Computed values

1. Ag2Hg2SbZr15(11-26) slab (space group R-3c, rhombohedral): r2SCAN+rVV10 surface energy γ 2.01 J/m2
2. BaLaCuThS5 (space group Fmmm), (001) surface: DFT-r2SCAN surface energy γ 0.77 J/m2
3. B8Ba24O24P7Rh(0001) slab (space group P-3m1, trigonal): DFT-r2SCAN (remark: may be polar) surface energy γ 0.76 J/m2
4. Mo4Ta3W5(10-1) slab (space group C2/m, monoclinic): DFT-r2SCAN surface energy γ 3.48 J/m2
5. Ca2I3SbSr(001) slab (space group P4/mmm, tetragonal): DFT-r2SCAN surface energy γ 0.26 J/m2
6. F8S(0001) slab (space group R-3, rhombohedral): r2SCAN+rVV10 surface energy γ 0.10 J/m2
7. N2OZr6(010) slab (space group Pnnm, orthorhombic): DFT-r2SCAN surface energy γ 2.37 J/m2
8. ThP2O7 (thorium pyrophosphate) (space group P-1, triclinic), (011) surface plane: DFT-r2SCAN surface energy γ 0.67 J/m2